First-principles data

According to PET-MAD-S 1.6 (machine-learned potential), LaMgPS (R-3m) has an average volume per atom of 24.8 A^3/atom.
At the MS2 level, CoNi3SiGe (P3m1) (at 3 GPa) shows a computed band gap of 0.00 eV.